Calculated properties

Within PET-OMat-S (machine-learned potential), Co1 Fe9 Pd1 Pt1 (Pm, #6) is found to have a bulk modulus of 163 GPa.

Within MACE-MPA-0+D3(BJ) (machine-learned potential), 1T-hafnium disulfide (ε_biax = +3% in the (0001) plane, all other strains zero) is found to have an E(ε) − E(0) of 20.99 meV atom⁻¹ and a ⟨σ∥⟩ (tension positive) of 4.790 GPa.